Simulation summary

## Ru₂Ca₂O₇ (space group Fd3̄m)
HSE06 results
calculated Eg: 0.84 eV

## Ru₁₀Sr₁₁O₃₃ (space group P1̄)
HSE06 results
calculated Eg: 0.68 eV

## CoHf2O5 (space group Cmcm)
r²SCAN+U results
calculated Eg: 3.97 eV

## FeCaO₂ (space group R3̄m)
r²SCAN+U results
calculated Eg: 2.78 eV

## NbGe₆ (space group C2)
r2SCAN results
calculated Eg: 0.00 eV

## NbSi₄N₇ (space group F4̄3m)
HSE06 results
calculated Eg: 2.35 eV

## Cu₃Ge (space group Fm3̄m)
r2SCAN results
calculated Eg: 0.00 eV

## CsAgSn2 (space group Fd-3m)
HSE06 results
calculated Eg: 0.00 eV